Calculations on the complex formed by F at an interstitial site and a Zn-for-Ga substitution in GaN (ground-state structure at each charge state q) with DFT-HSE06 (remark: a charge isn't stable at this strain; not checked against measurements) yield a change in formation energy at +2% biaxial strain in the (001) plane (charge -1, Fermi level at the valence band top) of -424 meV. Calculations on the complex formed by a Si-site vacancy and a Ti-for-Si substitution in 4H-SiC (ground-state structure at each charge state q) with DFT-HSE06 (remark: it may have changed its form; not checked against measurements) yield a change in formation energy at +2% biaxial strain in the (001) plane (charge -2, Fermi level at the valence band top) of -788 meV. Calculations on the complex formed by a C-for-O substitution and a C-for-O substitution in corundum (Al2O3) (ground-state structure at each charge state q) with DFT-HSE06 (remark: the supercell may bias an open shell's anisotropy; it may have changed its form; not checked against measurements) yield a change in formation energy at +2% biaxial strain in the (001) plane (charge +1, Fermi level at the valence band top) of -421 meV.